Calculated properties

| formula | system | theory | remark | result |
|---|---|---|---|---|
| substitutional Hf on a top-layer N site of the TiN(100) surface | Hf does not stay on-site when relaxed | r2SCAN+rVV10 on rescaled rev-vdW-DF2 geometries | the same calculation in rev-vdW-DF2 missed its lab check on pure metals; metastable, as the impurity lies lower away from the site | substitution energy of Hf for N, Hf from solid Hf, N returned to gaseous NH₃ minus 3/2 H₂ 5.62 eV; segregation energy E_seg with respect to the same type of site at a depth of 4.3 Å (negative if this site is favoured) -6.27 eV |
| rhodium replacing one silicon atom 0.5 Å beneath the C54-phase TiSi₂(131) surface terminated by silicon and titanium | lattice parameters a < b < c | BEEF-vdW on rescaled rev-vdW-DF2 geometries | the same calculation in rev-vdW-DF2 missed its lab check on pure metals; metastable, as a structure with a displaced host atom lies lower | E_f(Rh_Si) with respect to solid Rh and Si -0.22 eV; segregation energy E_seg with respect to the same type of site at a depth of 4.6 Å (negative if this site is favoured) -1.22 eV |
| single Nb-for-Ni substitution in the top atomic plane of a ferromagnetic Ni(111) slab | - | RPBE on rescaled rev-vdW-DF2 geometries | the same calculation in rev-vdW-DF2 missed its lab check on pure metals | substitution energy of Nb for Ni relative to solid Nb and ferromagnetic bulk Ni -0.49 eV; segregation energy E_seg with respect to the same type of site at a depth of 4.0 Å (negative if this site is favoured) 0.18 eV |